Computed values

Task: estimate the SCAN result for AuSnBi in F-43m (remark: doubtful).
Answer: DOS within ~0.2 eV of EF 0.355 states/eV per atom

Q: What does PBEsol give for tetragonal Mg3Pd4Ta in #123 (in the unit cell of Mg3HfPd4)?
A: The DOS within ~0.2 eV of EF is 0.586 states/eV per atom.

Task: estimate the LDA result for tetragonal CaGa3La2 in #123 (-2.4% [001] uniaxial strain).
Answer: DOS within ~0.2 eV of EF 0.762 states/eV per atom

Task: estimate the LAK result for tetragonal BaGa3Rh in #107.
Answer: DOS within ~0.2 eV of EF 0.558 states/eV per atom

Task: estimate the HSE06 result for TiPtHg in P4/nmm (+2.4% shear strain between [100] and [001]).
Answer: DOS within ~0.2 eV of EF 0.490 states/eV per atom, E_strain 1.178 meV per atom and shearing stress 0.864 GPa

Q: What does mBEEF give for orthorhombic Au5Os in #65?
A: The DOS within ~0.2 eV of EF is 0.694 states/eV per atom.

Task: estimate the MS1 result for L1₁-ordered CuPt (under biaxial strain of +4.5% in the (11-20) plane, other dimensions fixed).
Answer: DOS within ~0.2 eV of EF 0.462 states/eV per atom, average vF 7.114 10⁵ m/s, E_strain 72.08 meV per atom and mean in-plane stress σ∥ (positive = tensile) 18.70 GPa

Task: estimate the r2SCAN+rVV10 result for orthorhombic PtRu in #51 (in the unit cell of RuRh).
Answer: DOS within ~0.2 eV of EF 1.349 states/eV per atom and average vF 3.439 10⁵ m/s

Q: What does r2SCAN+SOC give for ZrTiAg in P4/mmm (on the lattice of ZrTiCu)?
A: The DOS within ~0.2 eV of EF is 0.494 states/eV per atom.

Q: What does r2SCAN give for rhombohedral Ga4InPSb4 in #160?
A: The DOS within ~0.2 eV of EF is 0.047 states/eV per atom.

Task: estimate the r2SCAN result for ω-Nb in P6/mmm (+1.5% uniaxial strain along [1-100]).
Answer: DOS within ~0.2 eV of EF 0.948 states/eV per atom, average vF 4.701 10⁵ m/s, E_strain 2.423 meV per atom and uniaxial tensile stress (negative in compression) 2.764 GPa

Q: What does r2SCAN+rVV10 give for tetragonal AsLaNi in #109?
A: The DOS within ~0.2 eV of EF is 0.474 states/eV per atom.

Q: What does TM give for tetragonal HgPdTi4 in #123?
A: The DOS within ~0.2 eV of EF is 0.745 states/eV per atom.

Task: estimate the r2SCAN result for orthorhombic Ir2ScTi in #65 (in the unit cell of ScHfIr2).
Answer: DOS within ~0.2 eV of EF 0.606 states/eV per atom, average vF 4.149 10⁵ m/s, directionally averaged bare plasma frequency 4.496 eV and orientation-averaged ρλ product 12.35 10⁻¹⁶ Ω m²

Q: What does LDA give for rhombohedral FeZn5 in #155 (remark: not the ground state)?
A: The DOS within ~0.2 eV of EF is 0.753 states/eV per atom, the near-EF spin polarization is -56.56 % and the largest atomic spin magnetic moment is 1.333 μ_B.

Task: estimate the LDA result for tetragonal Ag2LaSn2 in #139.
Answer: DOS within ~0.2 eV of EF 0.267 states/eV per atom